First-principles data

compound & system & theory & remark & result \\
\hline
(0001) facet of a graphite crystal & one impact of a neutral 5 eV Ar atom, angle to normal: 45°, impact parameters: 1.26 Å and 0.43 Å (two top-layer C atoms), slab temperature: 0 K & r²SCAN molecular dynamics & the total energy wasn't well conserved; one trajectory, not a mean & max. recoil energy (target C atoms) 0.43 eV \\
the reaction CH2NH* → CH2* + NH* on Si-terminated ZrSi2(021) (axes c < a < b) & - & optB88-vdW//rev-vdW-DF2 & the same calculation in rev-vdW-DF2 missed its lab check & intrinsic activation energy of the surface step, from the adsorbed reactant 0.83 eV; transition-state energy relative to the gas-phase reactant -1.08 eV \\
clean NiO(100) & reaction Ni(OCH3)2* + 2 H* (on O) → Ni vacancy holding 2 H + Ni(OCH3)2(g) at a top Ni atom (originally bonded to 5 O), surface area of 1.38 nm² per cell & RPBE//r²SCAN+rVV10 & not checked against measurements; another spin state is close in energy & etch product desorption energy 0.83 eV \\
the reaction CH3C(CH3)N* → CH3C(CH2)N* + H* on Ni(111) & - & rev-vdW-DF2 & - & d$_{TS}$(C-H), breaking bond 1.55 Å; magnitude of the imaginary frequency at the transition state in the rigid-slab approximation 1000 1/cm; Q$_{ads}$^TS (Bader, net) -0.63 e; zero-point energy contribution to the forward activation barrier -0.17 eV \\
dissociative ionization of gaseous HfH$_3$(SH) into HfH$_2$(SH) + H⁺ + 2 e⁻ by electron impact & - & r²SCAN-D4//ωB97X-D3(BJ) & not checked against measurements & thermochemical threshold at 0 K 16.85 eV \\
gas-phase ligand-exchange reaction WOF$_4$ + Si$_2$H$_6$ → WH(O)F$_3$ + SiH$_3$SiH$_2$F & - & PBE0-D3(BJ)//ωB97X-D3(BJ) & not checked against measurements & reaction enthalpy ΔH$_r$ (298 K) 20.2 kJ/mol \\
AlFI* → AlI* + F* on the Al-terminated Al$_3$Ta(110) surface & - & rev-vdW-DF2 & this method missed its lab check & intrinsic activation energy of the surface step, from the adsorbed reactant 0.66 eV \\
C$_6$H$_6$ adsorbed on (112)-oriented, Si-terminated tetragonal MoSi$_2$ after predeposition of 16.9 Si atoms per nm² & in-plane cell area 1.24 nm² & RPBE//rev-vdW-DF2 & the same calculation in rev-vdW-DF2 missed its lab check on clean surfaces; the surface itself rearranges; the layer rearranges into a lower form than its reference; the layer has a lower arrangement that the search missed & chemisorption or physisorption energy (negative if bound) 0.37 eV; adsorption energy difference from the bare surface (positive if weaker) 0.13 eV \\